First-principles data

Within hybrid DFT (HSE06), a Mn substitutional on In in cubic ordered In0.25Al0.75P (space group P-43m, #215) (an ordered alloy) (remark: this method missed its lab check on levels) is found to have a zero-phonon line for electron capture in charge state 0 of 1.94 eV, a relaxation energy E_rel (electron capture, initial charge 0) of 0.25 eV, an average phonon energy for electron capture in charge state 0 of 37 meV, a lower limit of the Huang-Rhys parameter for electron capture at q = 0 of 6.7, a classical activation energy for non-radiative electron capture by a centre of charge 0 of 2.81 eV and a luminescence band maximum for radiative capture of an electron by the defect with charge 0 of 1.68 eV.
Within DFT (r2SCAN), an In atom (bonded to 5 O and 1 H; to 5 O without the defect; 2.27 Å from the defect) at interstitial H (charge -1; as H on metal; nearest metals Zn at 1.7 Å, Zn at 1.9 Å, In at 2.3 Å, Ga at 2.4 Å and Zn at 3.1 Å) in amorphous In-Ga-Zn-O (In:Ga:Zn = 5:1:3) (remark: such values missed their lab check, which had only other elements; a learned potential made the glass; usually not the lowest form at this charge) is found to have a ¹¹⁵In nuclear quadrupole coupling constant (C_Q) of -77 MHz and a quadrupole asymmetry parameter η of 0.16.
an adatom of Sn on free-standing monolayer phosphorene was studied in rev-vdW-DF2 (remark: such values missed their lab check), where its E(0/+) - E_VBM equals 0.19 eV, its donor ionization energy (0/+) equals 0.60 eV and its defect level ε(+1/0) with respect to the vacuum level equals -4.97 eV.
Within r2SCAN+rVV10, a SnS2-supported ZrSSe layer (S-Zr-Se bottom to top) under the AbC AcB → AbC BaC sliding transition (sites lettered from the bottom, anions in capitals, strained to a common lattice) (remark: not checked against measurements) is found to have an areal interlayer binding energy of the AbC BaC stacked bilayer of 16.36 meV/Å^2, a sliding energy barrier from AbC BaC stacking of 21.46 meV per unit cell, a sliding barrier per area out of AbC BaC stacking of 1.818 meV/Å^2, a sliding energy barrier from AbC AcB stacking of 8.18 meV per unit cell and a peak interlayer shear stress (AbC BaC start) of 384 MPa.
Within transition-state theory with Eckart tunneling on PW6B95-D3(BJ)//ωB97X-D3(BJ), the gas-phase protolysis Pt(MeCp)(CH3)Cl2 + HCl → Pt(MeCp)Cl3 + CH4 (remark: the same calculation in ωB97M-V missed its lab check on rates) is found to have a base-10 logarithm of the limiting high-pressure rate constant k_∞ in cm³ molecule⁻¹ s⁻¹ at 100 °C of -35.8, a base-10 logarithm of the limiting high-pressure rate constant k_∞ in cm³ molecule⁻¹ s⁻¹ at 200 °C of -31.1, a base-10 logarithm of the limiting high-pressure rate constant k_∞ in cm³ molecule⁻¹ s⁻¹ at 300 °C of -28.0 and a base-10 logarithm of the limiting high-pressure rate constant k_∞ in cm³ molecule⁻¹ s⁻¹ at 400 °C of -25.8.
Within DFT (r2SCAN), the Be-Be pair (Be_Ga–Be_Ga) in wurtzite GaN (space group P63mc, #186) (charge -1, Cs symmetry, local vibrational mode: the 2nd highest of 9) (remark: may lie within the host's longitudinal optical band) is found to have a fraction of the mode's kinetic energy on the defect Be atom that is closer to its nearest N of 0.44, a normalized kinetic energy distribution (KED) weight in the mode for a neighboring N atom 1.71 Å away from the defect's Be of 0.11, a normalized kinetic energy distribution (KED) weight in the mode for a neighboring N atom 1.72 Å away from the defect's Be of 0.11, a normalized kinetic energy distribution (KED) weight in the mode for a neighboring N atom 1.70 Å away from the defect's Be of 0.06 and a tilt of the oscillation direction away from the c-axis for the defect's beryllium with the smaller separation from its nearest nitrogen of 90 °.
Within HSE06 on r2SCAN geometries, a Ga atom (bonded to 5 O; 3.75 Å from the defect) at an O vacancy holding one H (charge +1; as H on metal; the missing O was bonded to 1 Ga and 3 Zn; nearest metals Zn at 1.9 Å, Ga at 2.0 Å, Zn at 2.0 Å, Zn at 2.4 Å and Zn at 3.1 Å) in amorphous Ga-Zn mixed oxide with a molar Ga-to-Zn ratio of 1:5 (remark: such values missed their lab check; a learned potential made the glass) is found to have a ⁷¹Ga C_Q of 9.3 MHz.
Within hybrid DFT (HSE06), N on O's site in amorphous Ga-Zn oxide (Ga:Zn = 5:1) (mean over sites) (remark: a learned potential made the glass; not checked against measurements, and a related check on crystals missed) is found to have an E(−/+) - E_VBM of 1.87 eV.
Within TASK on r2SCAN geometries, heavily doped InAs (F-43m) with 1.56% substitution of In by Y ([Y] = 2.8×10²⁰ cm⁻³) (periodic array of neutral dopants, at the undoped r2SCAN+rVV10 lattice, no spin-orbit coupling) (remark: not checked against measurements) is found to have an rms electron–defect scattering matrix element of the dopant multiplied by supercell volume Ω, for q = 0.45 Å⁻¹ at 1.25 eV from the conduction band edge of 120 eV Å³.
the reactant complex of the gas-phase protolysis TiCp(OH)Cl2 + H2O → TiCp(OH)2Cl + HCl (singlet) was studied in ωB97M-V//ωB97X-D3(BJ) (remark: not checked against measurements), where its ΔH_298 with respect to the isolated reactants equals -34.4 kJ mol⁻¹.
polar orthorhombic (Pca21) ZrO2 with Nd on 6.25% of the cation sites and compensating vacancies on 1.56% of the O sites ((001) film at 0% biaxial strain, one quasi-random Zr30Nd2O63 cell) was studied in HSE06 on r2SCAN+rVV10 geometries (remark: not checked against measurements; 4f levels left out), where its theoretical energy gap (counting any defect levels) equals 4.8 eV.
the decomposition COOH* → CO* + OH* on θ-CuAl2(101) with Al/Cu termination was studied in r2SCAN+rVV10//rev-vdW-DF2 (remark: the same calculation in rev-vdW-DF2 missed its lab check; the saddle is mainly another motion than the bond's breaking), where its activation energy from the adsorbed reactant equals 0.84 eV.
the 4H-SiC(000-1) surface with every top C atom bearing one H, once 1.0 HF/nm² have been adsorbed (0.98 nm² cell) was studied in r2SCAN+rVV10 (remark: a rebuilt layer, which a real surface needn't reach; from a provisional projection; on the hexagonally stacked one of this polytype's two terraces), where its pre-modification mean ICOHP of the back bonds to C that survive, at surface Si that becomes bonded to 1 added F equals -7.27 eV and its avg. ICOHP (Si–C back bonds, intact), after modification, surface Si bound to 1 added F equals -7.41 eV.
Within BEEF-vdW on rev-vdW-DF2 geometries, an ordered monolayer of the thiol C12H10S (R-SH → RS* + H*, R = biphenyl-4-yl, H* on a surface anion) on bare rutile TiO2(110) (2.61 molecules per nm², 1 per cell) (remark: this kind of calculation missed its lab check; sensitive to the slab's thickness; such changes were mostly too negative) is found to have a work function shift ΔΦ on coating (vacuum-level step, excluding band bending) of -0.50 eV.
A S substitutional on O in ordered Hf0.5Zr0.5O2 (space group Pc, #7) (on the O site with 2 Hf + 2 Zr neighbours at a mean 2.19 Å, net spin 1 μB at charge +5 and 0 μB at charge +4, in a metastable form at charge +4) was studied in hybrid DFT (HSE06) (remark: it has rearranged away from the named sites; one charge is never the lowest (negative U); an unsure charge correction; a lower structure may be missing), where its E(4+/5+) - E_VBM equals 1.05 eV and its E_CBM - E(4+/5+) equals 4.57 eV.
The C-Sb pair (C_i–Sb_Si) in diamond cubic Si (space group Fd-3m, #227) (net spin 1 μB at charge 0 and 0 μB at charge -1) was studied in HISS (remark: such values missed their lab check), where its Franck–Condon relaxation energy in charge state 0 after a vertical transition from charge state -1 equals 0.26 eV, its electron–phonon coupling strength (Huang–Rhys factor) in charge state 0, from the geometry of charge state -1 equals 20, its effective phonon energy ħΩ in charge state 0, along the 0/-1 configuration coordinate equals 13 meV, its Franck–Condon relaxation energy in charge state -1 after a vertical transition from charge state 0 equals 0.20 eV, its electron–phonon coupling strength (Huang–Rhys factor) in charge state -1, from the geometry of charge state 0 equals 14 and its effective phonon energy ħΩ in charge state -1, along the 0/-1 configuration coordinate equals 15 meV.
Within r2SCAN+rVV10, the band of the Si-O stretch of OH bonded to Si (mixed with the bend of OH bonded to Si; motion of the slab's own bonds; the lower in wavenumber of 2 such; one mode per cell) at the reacting site after the step O-H* + HfCp2Cl2 → O-Hf(C5H5)2Cl* + HCl on alpha-cristobalite SiO2 (101) surface carrying 4.9 × 10¹⁴ single silanols/cm² (1.6 nm² cell) (remark: not checked against measurements; the product may have lower forms) is found to have a surface-normal component of the infrared intensity per cell of 24 km/mol.
One S atom captured by the Si monovacancy in tetragonal WSi2 (space group I4/mmm, #139) (S next to 5 W and 9 Si) was studied in DFT (r2SCAN), where its Bader charge on S equals -0.89 e and its volume of the S atom's Bader basin equals 14.6 Å^3.
Within hybrid DFT (HSE06), a Se substitutional on O in bixbyite In2O3 (space group Ia-3, #206) (net spin 1 μB at charge +5 and 0 μB at charge +4) (remark: it has rearranged away from the named sites; one charge is never the lowest (negative U); an unsure charge correction; the host also self-traps holes; such energies were too low in their lab check) is found to have a vertical optical transition energy for hole ionization at q = +5 of 1.13 eV.
Within ωB97X-D3(BJ), the first-order saddle point on the gas-phase protolysis pathway from Ta(CH3)3(NH2)Cl + NH3 to Ta(CH3)3(NH2)2 + HCl (singlet path) is found to have a Ta-Cl distance (breaking bond) of 3.92 Å, a MBO of the breaking Ta–Cl bond of 0.10, a H-N distance (breaking bond) of 1.38 Å, a MBO of the breaking H–N bond of 0.34, a r_Ta–N (forming bond) of 2.13 Å and a forming-bond Ta-N Mayer BO of 0.78.
Within RPBE on r2SCAN geometries, a Rh interstitial in orthorhombic Mo2C (space group Pbcn, #60) (remark: not checked against measurements) is found to have a solution energy of Rh relative to bulk Rh of 4.86 eV.
gaseous RuH(C2H5)CpBr(CO) was studied in ωB97X-D3(BJ) (remark: a species has a lower, rearranged form), where its magnitude of the dipole moment equals 5.81 D.
Vacancy-mediated migration of Ni in cubic AlIr (space group Pm-3m, #221) (on Ir's site, paired with a vacancy of Ir) was studied in PBEsol on r2SCAN geometries (remark: the same calculation in r2SCAN missed its lab check; may not be converged with the cell's size; an upper bound), where its diffusion activation energy at constant vacancy concentration equals 4.55 eV.
One impact of a neutral 50 eV Ar atom on single-layer WSe2 (incident along the normal, on a line that passes 1.12 Å from Se at the top and 1.16 Å from W 1.7 Å below the top, slab at 0 K) was studied in r2SCAN+rVV10 on r2SCAN geometries (remark: not checked against measurements; a longer run might end differently; one trajectory, not a mean), where its E(relaxed slab) + E(departed species at rest) − E(initial slab) − E(free projectile) equals 15.90 eV.
a single zirconium adatom at an A-type step, with its square microfacet, on Ir(111) was studied in r2SCAN+rVV10, where its step attachment energy at the ascending step edge, relative to the terrace (negative if bound to the step) equals -1.448 eV.
the reactant complex of the gas-phase reaction Ru(acac)2(CO) + SiH3NHSiH3 → RuH(N(SiH3)2)(acac)2(CO) (singlet; second reactant: a molecular model of an imide bridge; surface modeled: silicon nitride; acac: acetylacetonate) was studied in ωB97M-V//ωB97X-D3(BJ) (remark: not checked against measurements), where its ΔH_298 with respect to the isolated reactants equals -106.5 kJ mol⁻¹.
Within rev-vdW-DF2, the band of the O-H stretch of hydrogen-bonded OH bonded to Ga and In (one mode per cell) at the reacting site before the step O-GaMe2* + H2O → O-GaMe(OH)* + CH4 (earlier: GaMe3 binds at O-H and loses Me as CH4) on amorphous InGaZnO4 with 6.9 OH per nm² (1.2 nm² cell) (remark: one small patch, and a learned potential made the glass) is found to have a mean length of the bonds involved in the stretch of 0.994 Å.
A La substitutional on Al in α-Al2O3 (space group R-3c, #167) (in its lowest form at each charge) was studied in hybrid DFT (HSE06) (remark: not checked against measurements), where its E(+/2+) - E_VBM equals 0.36 eV, its pressure derivative of the (+2/+1) level position above the valence-band maximum equals -10 meV/GPa and its pressure coefficient of the (+2/+1) transition level relative to the conduction band, as depth below the CBM equals 61 meV/GPa.
A C atom (bonded to H and 2 C, and to 2 Mo of the surface; C-C 1.52 Å, C-surface Mo 2.36 to 2.41 Å) of intact adsorbed CoCp2 on bare Mo(110) (coverage 0.89 per nm²) was studied in RPBE ΔSCF on r2SCAN+rVV10 geometries (remark: its lab check passed, but had no case like this; partly dissociated, with a bond stretched by over 18%), where its E_B(C 1s) (E_F = 0, calibrated to one experimental line) equals 284.46 eV.
Within HSE06 on r2SCAN geometries, a Zn atom (bonded to 4 O; 3.47 Å from the defect) at interstitial H (charge +1; as a hydroxyl; nearest metals Zn at 2.4 Å, Zn at 2.5 Å, Ga at 2.6 Å, Zn at 2.7 Å and Ga at 3.4 Å) in amorphous Ga-Zn mixed oxide with a molar Ga-to-Zn ratio of 1:2 (remark: such values missed their lab check; a learned potential made the glass; includes a lasting rearrangement of the glass) is found to have a ⁶⁷Zn NQCC (C_Q) of 18.9 MHz.
A Cu interstitial in alpha-Ga2O3 (charge +1, no free-carrier scattering, 1e20 defects/cm³, averaged over directions) was studied in HSE06 (partly with r2SCAN force constants) + T-matrix and Boltzmann transport (remark: the same calculation in r2SCAN missed its lab check on dopants that give free carriers; the defect's scattering is probably a little low; rough, as an atom is too loosely held to be harmonic), where its lattice thermal conductivity at 300 K with a boundary scattering length of 20 nm equals 5.03 W/m-K, its lattice thermal conductivity at 300 K with a boundary scattering length of 100 nm equals 7.23 W/m-K and its lattice thermal conductivity at 300 K with a boundary scattering length of 1000 nm equals 10.2 W/m-K.
An ordered monolayer of C6H6O (R-OH → RO* + H*, R = phenyl, H* on a surface anion) on clean (-111) surface of monoclinic ZrO2 was studied in optB88-vdW on rev-vdW-DF2 geometries (remark: this kind of calculation missed its lab check), where its grafting density that minimizes the energy per molecule (candidates 2.25 and 4.51) equals 2.25 molecules/nm².